According to LDA, CoSiC (F-43m) has a formation energy from the elements of 0.7 eV atom⁻¹. According to r²SCAN+D3(BJ), Al2TeSe (R3m) (remark: doubtful: it includes the strain energy of another functional's geometry) has a formation energy from the elements of -0.6 eV atom⁻¹. At the PBEsol level, Mg<sub>2</sub>Sn<sub>3</sub>O<sub>5</sub> (I-4m2) shows a formation energy from the elements of -1.6 eV atom⁻¹. According to TPSS, PtCo3Si4 (R3) (remark: doubtful: it includes the strain energy of another functional's geometry) has a formation energy from the elements of -0.6 eV atom⁻¹. According to PET-OMat-S (machine-learned potential), ScGaSb2 (C2221) has a formation energy from the elements of -0.4 eV atom⁻¹. According to PET-OMAD-S (machine-learned potential), Ta<sub>3</sub>Al<sub>5</sub> (Pmmm) has a formation energy from the elements of -0.2 eV atom⁻¹. At the PBE level, LaBiSc2O6 (I-42m, No. 121) (remark: doubtful: it includes the strain energy of another functional's geometry) shows a formation energy from the elements of -2.8 eV atom⁻¹. At the PBE level, VWSb<sub>2</sub> (P-3m1) shows a formation energy from the elements of 0.3 eV atom⁻¹. At the MACE-MPA-0 (machine-learned potential) level, H<sub>2</sub>CdGeO<sub>4</sub> (Pm) shows a formation energy from the elements of -1.4 eV atom⁻¹. According to SevenNet-0 (machine-learned potential), MoReSe<sub>4</sub> (P-6m2) (remark: doubtful: it includes the strain energy of another functional's geometry) has a formation energy from the elements of -0.4 eV atom⁻¹. According to r2SCAN, KScZr<sub>2</sub>O<sub>6</sub> (Amm2) has a formation energy from the elements of -3.3 eV atom⁻¹. At the PBE+U level, NaMnGeO<sub>4</sub> (Cmcm) shows a formation energy from the elements of -2.0 eV atom⁻¹. According to PBE, SrAu2O4 (I41/a) (remark: doubtful: it includes the strain energy of another functional's geometry) has a formation energy from the elements of -1.1 eV atom⁻¹. At the PBEsol level, Re2SeMoO12 (P4mm) shows a formation energy from the elements of -1.4 eV atom⁻¹. According to PET-OMAD-S (machine-learned potential), LiTiIr<sub>2</sub> (Fm-3m) has a formation energy from the elements of -0.6 eV atom⁻¹. At the PBE level, WReS3Se (P3m1) (remark: doubtful: it includes the strain energy of another functional's geometry) shows a formation energy from the elements of -0.5 eV atom⁻¹. According to PET-OMAD-S (machine-learned potential), TaC (P6<sub>3</sub>/mmc) has a formation energy from the elements of -0.5 eV atom⁻¹. As measured, TaC (phase not stated) has a formation enthalpy of -144.1 kJ/mol (single crystal, 298.15 K, extrapolated to x = 1 from TaC_x data, oxygen bomb calorimetry). At the PBEsol level, HfSi<sub>2</sub>Ge<sub>3</sub> (Cm) (remark: doubtful: it includes the strain energy of another functional's geometry) shows a formation energy from the elements of 0.1 eV atom⁻¹. According to PBE, Au<sub>4</sub>GeSiSb<sub>4</sub> (Amm2) has a formation energy from the elements of 0.2 eV atom⁻¹. According to PBE+D4, H<sub>2</sub>O (P4<sub>2</sub>nm) (remark: doubtful: it includes the strain energy of another functional's geometry) has a formation energy from the elements of -1.0 eV atom⁻¹. When H2O (ice, P63/mmc) is measured, the formation enthalpy is -70.4 kcal/mol (273 K, at 0 C, from gaseous H2 and O2). According to PBEsol, PbZrO<sub>3</sub> (Pnma) has a formation energy from the elements of -2.6 eV atom⁻¹. According to PBEsol, Ba<sub>2</sub>SrHf<sub>3</sub>O<sub>9</sub> (Cmmm) has a formation energy from the elements of -3.5 eV atom⁻¹. According to PBEsol, TaNbP<sub>2</sub> (Imm2) (ordered, space group Imm2, 33% unlike pairs) has a formation energy from the elements of -1.1 eV atom⁻¹. According to PBE, Sn<sub>3</sub>Si<sub>5</sub> (P3m1) has a formation energy from the elements of 0.2 eV atom⁻¹.